First-principles data

- Y8ZnAs3Te4 (space group #166), aluminum substituting for arsenic, 1 of 6 replaced: DFT (PBEsol) DOS within ~0.4 eV of EF 0.462 states/eV per atom
- Fe4CoGe2 (space group #166), neutral germanium vacancy defect, 28-atom simulation cell: DFT (r2SCAN) DOS within ~0.4 eV of EF 0.669 states/eV per atom, near-EF spin polarization -44.14 %, largest single-site spin moment (m_max) 2.884 μB
- MoIr3Co2 (space group P-1): DFT-LDA DOS within ~0.4 eV of EF 1.161 states/eV per atom, near-EF spin polarization -10.76 %, largest single-site spin moment (m_max) 0.692 μB
- Pt2Ag (space group P3), neutral Pt-on-Ag antisite (next to 3 Ag and 9 Pt), 36-atom cell: DFT (r2SCAN) DOS within ~0.4 eV of EF 0.843 states/eV per atom
- HfNi2Si2 (space group #139), copper substituting for nickel, 25% Cu substitution: DFT (r2SCAN) DOS within ~0.4 eV of EF 0.413 states/eV per atom
- ordered Zr0.4Ti0.6C (space group #166), neutral interstitial oxygen atom, 40-atom simulation cell: hybrid DFT (HSE06) DOS within ~0.4 eV of EF 0.112 states/eV per atom
- rock-salt ZrN (space group #225), silver substituting for zirconium, 1 of 27 replaced: HISS DOS within ~0.4 eV of EF 0.224 states/eV per atom
- ordered Sn0.125Ge0.8125Si0.0625 (space group #8), neutral tin self-interstitial, 32-atom simulation cell: hybrid DFT (HSE06) (remark: doubtful: a label or description may not fit the structure that was computed) DOS within ~0.4 eV of EF 0.054 states/eV per atom
- La3Pt2NiIn3 (space group #157), neutral nickel self-interstitial, 27-atom simulation cell: DFT (PBEsol) (remark: doubtful: the average over energy may be far from the value at the Fermi level itself, and can even change the other way) DOS within ~0.4 eV of EF 0.637 states/eV per atom
- CaCuZnAl (space group #160), neutral aluminum vacancy defect, 32-atom simulation cell: DFT (PBEsol) DOS within ~0.4 eV of EF 0.456 states/eV per atom
- isoferroplatinum (FePt3), lead substituting for platinum, 1 of 24 replaced: DFT (PBEsol) (remark: not the ground state) DOS within ~0.4 eV of EF 1.071 states/eV per atom, near-EF spin polarization -45.73 %, total spin magnetic moment of the cell 33.47 μB, largest single-site spin moment (m_max) 3.262 μB
- SrRh2 (space group #194): hybrid DFT (HSE06) DOS within ~0.4 eV of EF 0.629 states/eV per atom
- CuCo2Ge2 (space group #13): HSEsol DOS within ~0.4 eV of EF 0.219 states/eV per atom, near-EF spin polarization 17.89 %, largest single-site spin moment (m_max) 1.563 μB
- TiSnSSe3, neutral selenium vacancy defect (site 5 of 6) in a sheet, 36-atom simulation cell: hybrid DFT (HSE06) DOS within ~0.4 eV of EF 0.119 states/eV per atom
- Co4InSe8 (space group #216), germanium substituting for indium, 1 of 4 replaced: r2SCAN+SOC DOS within ~0.4 eV of EF 0.482 states/eV per atom
- FePdNi6 (space group #187), neutral iron antisite on the nickel site (site 1 of 2), 24-atom simulation cell: HISS (remark: doubtful: the cells may be in different spin or electronic states, so their differences needn't come from the stated change) DOS within ~0.4 eV of EF 0.225 states/eV per atom, near-EF spin polarization -21.30 %, total spin magnetic moment of the cell 28.73 μB